Simulation summary

Crystal, Symmetry, Case, Functional, Softest optical mode frequency at q = 0 (negative if unstable) [cm^-1]
hexagonal Na₃Ba₃AsSb₂, P6̄2m, -, GGA-PBEsol, 68.43
tetragonal AlNbO₄, I4₁md, sheared by +0.75% between the [001] and [100] axes, GGA-PBEsol, 65.58
trigonal LaRhPoO₆, P312, -, r²SCAN, 111.0
orthorhombic YNiB₂, Amm2, -, HSE, 144.4